crystal  symmetry  system  functional  remark  KE(N)/KE(mode) for N at 2.00 Å from defect Li (higher ratio of 2 such atoms)  fraction of the mode's kinetic energy on an N atom 2.00 Å from the defect's Li (smaller fraction of 2 such atoms)  normalized kinetic energy distribution (KED) weight in the mode for a neighboring N atom 2.03 Å away from the defect's Li
wurtzite GaN  P63mc  Li on Ga's site next to Sn on Ga's site, charge -1, Cs symmetry, local vibrational mode: the highest of 9, mostly of atoms other than the defect's Li  DFT (r2SCAN)  may lie within the host's longitudinal optical band  0.29  0.26  0.16